crystal & symmetry & functional & formation energy [eV/atom] \\
\hline
Pd9MgZn2 & P-3m1 & r2SCAN+SOC & -0.36 \\
cubic Hf$_{4}$C & Pm$\bar{3}$m, #221 & HSE & -0.25 \\